DFT results

formula & space group & system & theory & remark & result \\
\hline
octafluorocyclobutane adsorbed on β-Si3N4(0001) with 6.0 NH2 and 6.0 NH per nm² & - & molecular adsorption, coverage 0.67 nm⁻² & r2SCAN+rVV10 & not checked against measurements & adsorption energy (negative if bound) -0.39 eV \\
gaseous GaH2Et⁻ & - & doublet, anion of: ethyldihydridogallium & ωB97X-D3(BJ) & - & zero-point energy 2.059 eV \\
Ni-terminated δ-Ni$_2$Si(100) with Ti substituted for one Ni atom 3.8 Å below the surface & - & indices refer to a cell with b < a < c & BEEF-vdW on rescaled rev-vdW-DF2 geometries & the same calculation in rev-vdW-DF2 missed its lab check on pure metals; the clean slab may be magnetic & substitution energy (Ti taken from solid Ti, Ni returned to ferromagnetic solid Ni) 0.58 eV \\
reaction NH$_3$ + Si(OH)$_4$ → Si(OH)$_3$(NH$_2$) + H$_2$O in aqueous solution & - & non-ionized species at 1 mol·L⁻¹ in pure water, solvent not modeled explicitly & LC-ωPBE-D3(BJ)/SMD//B3LYP-D4 & checked against only a few measurements & Gibbs energy of reaction at 25 °C 41.1 kJ/mol \\
gallium zinc oxide (amorphous, 1 Ga per 2 Zn) & - & O atom (bonded to 2 Ga and 1 Zn; to 2 Ga and 2 Zn without the defect; 2.81 Å from the defect) at an O vacancy holding two H (charge 0; as two H on metals; the missing O was bonded to 1 Ga and 3 Zn; nearest metals Zn at 1.6 Å, Ga at 1.9 Å, Zn at 1.9 Å, Zn at 3.0 Å and Zn at 3.2 Å) & LAK on r2SCAN geometries & such values missed their lab check; a learned potential made the glass & quadrupole coupling C_Q of ¹⁷O 4.50 MHz \\
AlN(10-10), with one F on each top Al and one H on each top N, after adsorbing 1.1 HF per nm² & - & reaction HF(g) → HF(surface, split or whole), 0.93 nm² cell & HSE06//r2SCAN+rVV10 & not checked against measurements & mean reaction energy (from zero up to this coverage) -0.36 eV \\
Au & - & Mo$_{\mathrm{Au}}$ & DFT (PBEsol) & this method missed its lab check & isotropic principal value of the elastic dipole (positive if it expands the crystal) -0.8 eV \\
first intermediate in HF-induced Si–O bond rupture in water for a Si(OSiH$_3$)$_2$(OCH$_3$)–OSiH$_3$ cluster representing SiO$_2$ & - & 3 further explicit waters, etchant at 1 mol/L, associative path; at this point: adduct & B3LYP-D4/C-PCM & - & Si-O distance (bond to the leaving group) 1.789 Å; Si-F distance (new bond) 1.735 Å; angle between the new bond and the bond to the leaving group 179 degrees \\
aqueous cleavage of the Si-O bond of Si(OCH3)2(CH=CH2)-OCH3 by OH⁻ & - & 3 additional explicit H₂O, etchant at 1 mol L⁻¹, associative reaction path & r2SCAN-D4/SMD//B3LYP-D4 & this method missed its lab check; the change with temperature is unreliable & log10 of the Eyring rate per bond in s⁻¹ (80 °C, 1 mol/L of etchant) 1.5 \\
dissociative (e,2e) reaction of gas-phase WH$_2$Cl leading to atomic Cl and rearranged WH$_2$⁺ & - & - & PBE0-D3(BJ)//ωB97X-D3(BJ) & not checked against measurements & thermochemical threshold energy at 0 K 12.76 eV \\
added In atom in a-Si$_4$O$_5$N$_2$ & - & net charge +1, Fermi energy at midgap, cell average over ground-state sites & r2SCAN+rVV10 on r2SCAN geometries & not checked against measurements; a learned potential made the glass & solution energy (against bulk In) 0.42 eV; solution energy (against a free In atom) -2.22 eV \\
product complex of the gas-phase reaction Ru(dmpd)2 + Si(NH2)4 → Ru(NHSi(NH2)3)(dmpd) + Hdmpd & - & singlet; second reactant: a molecular model of an amino group; surface modeled: silicon nitride; Hdmpd: 2,4-dimethyl-1,3-pentadiene, dmpd: 2,4-dimethylpentadienyl & ωB97X-D3(BJ) & - & Ru-C distance (bond that the reaction breaks) 2.15 Å; Ru-C Mayer bond order (bond that the reaction breaks) 2.32; H-N distance (bond that the reaction breaks) 2.23 Å; H-N Mayer bond order (bond that the reaction breaks) 0.03; Ru-N distance (bond that the reaction forms) 2.09 Å; Ru-N Mayer bond order (bond that the reaction forms) 0.63 \\
alpha-Al$_2$O$_3$ & - & Mg$_{\mathrm{Al}}$–Va$_{\mathrm{O}}$ complex, minimum-energy configuration at every charge state & r2SCAN meta-GGA & the supercell may bias an open shell's anisotropy; not checked against measurements & slope of the formation energy with tensile biaxial strain in the (001) plane (charge 0) -94 meV/%; slope of the formation energy with tensile strain under uniaxial stress along [100] (charge 0, minimum over orientations) -53 meV/%; slope of the formation energy with tensile strain under uniaxial stress along [100] (charge 0, maximum over orientations) -10 meV/% \\
anatase-type TiO$_2$ containing 1 oxygen vacancy and 2 Ti-site Gd for every 12 formula units & - & energetically preferred among sampled configurations, mechanically free, P1 structure, axes a ≤ b of the anatase parent cell & r2SCAN+rVV10 & not checked against measurements; the anatase cell is partly reconstructed & lattice constant a 3.601 Å; lattice constant b 3.626 Å; lattice constant c 10.785 Å; volume per formula unit 34.20 Å³; largest deviation of a cell angle from 90° 13.0 degrees \\
bare RuAl(110) & - & surface Ru atom (bonded to H, 6 Al and 4 Ru, and to S of the adsorbate; 0.2 Å above the adsorbate-free surface's top heavy atom) beside reacted MeSH (split into CH3S (on Ru) and H (on Ru)), coverage 1.00 per nm² & r2SCAN ΔSCF on r2SCAN+rVV10 geometries & its lab check passed, but had no case like this; other products may be lower & core-level Ru 3d5/2 binding-energy shift (relative to the substrate's own line) 0.45 eV; initial-state part of the Ru 3d5/2 shift (relative to the substrate's own line) 0.49 eV; final-state (screening) part of the Ru 3d5/2 shift (relative to the substrate's own line) -0.04 eV \\
gaseous AlH2(OSiH3) & - & name: dihydrido(siloxo)aluminium & PBE0-D3(BJ)//ωB97X-D3(BJ) & not checked against measurements & vertical ionization energy 10.22 eV; adiabatic ionization energy 10.11 eV; adiabatic electron affinity 0.47 eV; anion vertical detachment energy 1.31 eV \\
the reaction Ru(PhEt)(chd)(g) + 5 CH3CH(CH3)OH(g) → Ru(s) + 5 CH3C(CH3)O(g) + 7 C2H4(g) & - & PhEt: ethylbenzene, chd: 1,3-cyclohexadiene & rev-vdW-DF2 & this method missed its lab check, putting depositions too far uphill & electronic reaction energy 5.30 eV; reaction free energy with each gas at 1 bar (200 °C) -0.79 eV; reaction free energy with each gas at 1 bar (300 °C) -1.90 eV; reaction free energy with each gas at 1 bar (400 °C) -3.00 eV \\
non-crystalline Si$_2$N$_2$O & - & one Kr atom, deepest energy well in a single cell, centered 2.63 Å from the closest atom of the undisturbed matrix, with a closest contact of 2.82 Å between Kr and O & r2SCAN on r2SCAN+rVV10 geometries & not checked against measurements; a learned potential made the glass & solution energy (from the free gas, negative if bound) 0.75 eV \\
electron-induced heterolysis Mo(OAc)$_3$ → Mo(OAc)$_2$⁺ + OAc⁻ in the gas phase & - & - & PBE0-D3(BJ)//ωB97X-D3(BJ) & not checked against measurements & thermochemical threshold energy at 0 K 8.18 eV \\
amorphous SiO$_2$ surface carrying 4.1 × 10¹⁴ OH/cm² & - & band of the bend of OH bonded to Si (mixed with the motion of the slab's own bonds; antisymmetric Si-O stretch of OH bonded to Si; the 2nd highest in wavenumber of 4 such; 2 modes per cell), in-plane cell area of 1.5 nm² & rev-vdW-DF2 & such values missed their lab check in r2SCAN+rVV10; one small patch, and a learned potential made the glass & harmonic wavenumber (intensity-weighted mean) 1034 cm-1 \\
Al substituting for Hf paired with an O vacancy at the 180° domain wall on (010) in polar orthorhombic (Pca2₁) HfO$_2$ & - & with the tetragonal pattern reversed and the polar layers in register, which is locally Pbca, charge +1, defect at (0, 0, 0) and (0.25, -0.25, -0.25) of the non-polar parent's cell, 3-fold O site, one defect per 53 Å² of wall, wall moving with oxygen staying in its cation tetrahedron & LDA on r2SCAN+rVV10 geometries & not checked against measurements & barrier for the same area of wall without the defect 1.975 eV \\
Pb2ZrTiO6 & R3m & vanadium (V, which isn't a vacancy) on Zr's site & G₀W₀@r2SCAN + r2SCAN relaxation energies & less sure for a partly filled d or f shell; the host's gap is unsure; not converged with the cell's size; not checked against measurements & transition level above valence band (+1/0) 2.23 eV \\
Hf$_{0.5}$Zr$_{0.5}$O$_2$, tetragonal, S.G. P42/nmc, 6.25% of cation sites occupied by Ti & - & Hf$_{15}$Zr$_{15}$Ti$_2$O$_{64}$ SQS supercell, one configuration, matched to the polar phase's (111) plane at +1% biaxial strain, own lowest-energy orientation & r2SCAN+rVV10 & not checked against measurements & shortest edge of the pseudocubic cell 5.040 Å; middle edge of the pseudocubic cell 5.078 Å; longest edge of the pseudocubic cell 5.215 Å \\
TiSi$_2$ & Cmcm & random distribution of titanium vacancies, Ti-site fraction 9%, overall site fraction 3.0/100, no phonons, direction-averaged & LDA + Kubo-Greenwood on PBEsol geometries & not checked against measurements & residual resistivity 150 μΩ cm; residual resistivity per defect concentration 50 μΩ cm per % of sites \\